ZrO₂(1̄11) (monoclinic, hydroxylated, bridging OH at 4.5 nm⁻²), I atom (bonded to Hf, and to Zr of the surface; accepting an H bond from O; one of 2 alike) of intact adsorbed HfI4, surface coverage 0.75 nm⁻²; r2SCAN on r2SCAN+rVV10 geometries (remark: a bond of the surface opens); Bader charge of I (ground state): -0.56 e; Bader charge of I (with the core hole, counting its charge): 0.07 e; adsorbate's gain of Bader electrons with the core hole (which overstates the charge transfer): 0.19; range of the initial-state I 3d5/2 shifts over the like atoms (highest less lowest): 0.09 eV
RuAl (#221), iodine interstitial defect (Iᵢ), another low site, I takes a site of Al and pushes that atom out, I next to 7 Ru and 5 Al, host Al/Ru displaced off the lattice sites, 0.13 Å from the nearest ideal Al site; r²SCAN; Bader charge of I: -0.02 e; Bader volume of I: 16.9 Å³